rhombohedral Er1 O2 Sc1 [R-3m]
functional: HSE06
volume: 16.8 Å³/atom

tetragonal Mo2 Rh1 Ru3 Si2 [I4mm]
functional: MS-PBEl
theoretical band gap: 0.00 eV

orthorhombic Ca2 Hg1 Rh2 [Immm], cell parameters taken from Ca₂Rh₂Zn
functional: HSE06
theoretical band gap: 0.00 eV

BaCaIrAgN [Imma], +0.5% biaxial strain in the (001) plane
functional: HSE06
remark: without LO-TO splitting
highest zone-center phonon frequency: 801 cm-1

orthorhombic Ge1 Hf1 O8 Ti2 [Cmmm], cell parameters taken from HfSn₂GeO₈
functional: DD-RSH-CAM
theoretical smallest direct gap: 4.094 eV

rhombohedral Ge3 Sn1 [R-3m], uniaxial strain ∥ [11-20]: +3%
functional: r²SCAN
density of states within about 0.2 eV of the Fermi level: 0.042 states/eV per atom
energy relative to the unstrained cell: 7.159 meV/atom
uniaxial stress, positive in tension: 2.904 GPa

monoclinic Cd1 Hg2 Mg1 S4 [Cm]
functional: MACE-MPA-0 (machine-learned potential)
shear modulus (Hill average): 15.77 GPa
Young's modulus (Hill average): 42.87 GPa
Poisson's ratio (Hill average): 0.359
longitudinal speed of sound in a polycrystal: 3.670 km/s
transverse speed of sound in a polycrystal: 1.720 km/s
elastic Debye temperature: 194.7 K

KBa2TaO5 [Immm]
functional: MACE-MPA-0 (machine-learned potential)
volume: 18.4 Å³/atom

cubic Ni1 V1 [Pm-3m]
functional: MS-B86bl
remark: doubtful
volume: 12.4 Å³/atom

YSeO3F [P21/m]
functional: PET-MAD-S 1.6 (machine-learned potential)
volume: 16.7 Å³/atom

orthorhombic Cu1 P3 Si2 [Imm2], biaxially strained by -3% in the (100) plane
functional: r²SCAN
energy relative to the unstrained cell: 22.81 meV/atom
mean in-plane stress, positive in tension: -6.905 GPa

NbMo2Pt [P42/mmc]
functional: SCAN+rVV10
remark: doubtful: it includes the strain energy of another functional's geometry
formation energy: -0.32 eV/atom

trigonal C4 Ge1 Si4 Sn1 [P3m1]
functional: PBEsol
lowest optical phonon at the zone centre (negative if imaginary): 41.48 cm⁻¹

NaBe4As3 [R-3m]
functional: MS1
formation energy: -0.26 eV/atom

hexagonal B2 S1 Ta3 [P6₃/mmc]
functional: PBEsol
elastic constant C33: 365.1 GPa
elastic constant C44: 175.9 GPa
Poisson's ratio (Hill average): 0.241
longitudinal speed of sound in a polycrystal: 5.697 km/s
transverse speed of sound in a polycrystal: 3.328 km/s
elastic Debye temperature: 466.5 K

monoclinic As3 Mg2 P1 Si2 [C2]
functional: OFR2
formation energy: -0.37 eV/atom

hexagonal C1 Ge1 W2 [P6₃/mmc]
functional: PBEsol
remark: without LO-TO splitting
highest zone-center phonon frequency: 643 cm-1

cubic Mo2 W1 Zr1 [Fm-3m]
functional: PBEsol+DMFT
largest lasting moment of a d shell in the paramagnet: 0.050 μB
largest instantaneous moment of a d shell: 1.748 μB
mass enhancement of the quasiparticles: 1.068

hexagonal CrAs₂ (chromium diarsenide) [P-6m2]
functional: BEEF-vdW
volume: 17.7 Å³/atom

monoclinic Cu10 Pt1 Rh1 [C2/m]
functional: HSE06
density of states within about 0.4 eV of the Fermi level: 0.263 states/eV per atom
energy of mixing from RhCu5 and PtCu5 in the Cmmm structure: 2.316 meV/atom

rhombohedral As2 Cs1 Na3 Rb2 [R-3m]
functional: PBEsol
volume: 37.0 Å³/atom

trigonal Ge1 Sc3 Te2 [P-3m1], cell parameters taken from Y₃GeTe₂
functional: rMS-RPBEl
density of states within about 0.2 eV of the Fermi level: 0.558 states/eV per atom

orthorhombic In2 O5 Si1 [Cmcm]
functional: HSE06
theoretical smallest direct gap: 3.726 eV
hole mass (harmonic mean over directions): 1.570 m_e

MgAg2SnSe4 [I-42m], +0.5% biaxial strain in the (100) plane
functional: r²SCAN
volume: 27.5 Å³/atom

monoclinic Ge1 Te8 Ti3 [P2]
functional: r²SCAN
formation energy: -0.50 eV/atom

cubic Ga1 Ni1 Ta1 [F-43m], biaxially strained by +2% in the (001) plane
functional: TPSS
remark: doubtful: the gap is so narrow that the bands may be crossed or inverted
theoretical smallest direct gap: 0.078 eV

cubic Ag1 Ca2 Cd1 [Fm-3m]
functional: r²SCAN
density of states within about 0.2 eV of the Fermi level: 0.750 states/eV per atom
mean Fermi velocity: 6.379 10⁵ m/s
Drude plasma energy (mean over directions): 6.195 eV
resistivity times mean free path, ρλ (mean over directions): 10.31 10⁻¹⁶ Ω m²

Si2Te3S [Cm]
functional: r2SCAN+D3(BJ)
formation energy: -0.22 eV/atom

Pb4Sn2SeSTe4 [Cm]
functional: PBEsol
mean distance from Se to its 6 nearest neighbours: 3.029 Å
mean distance from S to its 6 nearest neighbours: 2.962 Å

V2In3 [C2/m]
functional: r²SCAN
formation energy: 0.11 eV/atom

tetragonal C2 Co4 Ru2 Sc1 Zr1 [I4/mmm]
functional: PBEsol+SOC
net magnetic moment: 0.09 μB/atom

tetragonal In1 Ti2 Zn1 [P4/mmm]
functional: HSE06
density of states within about 0.2 eV of the Fermi level: 0.818 states/eV per atom
mean Fermi velocity: 3.031 10⁵ m/s